With r²SCAN, we obtain for Cs2Bi2Ga2O7 in P-3m1 an occupation n_4s per Ga atom of 0.5, a centroid of the occupied Ga 4s PDOS (E_VBM = 0) of -4.90 eV, an occupation n_4p per Ga atom of 0.8, a centroid of the occupied Ga 4p PDOS (E_VBM = 0) of -2.66 eV, an occupation n_2p per O atom of 5.0 and a centroid of the occupied O 2p PDOS (E_VBM = 0) of -1.32 eV.